Simulation summary

UZr2O6 (space group C2/m, No. 12) | HSE06 | magnetization M: 0.22 μ_B/atom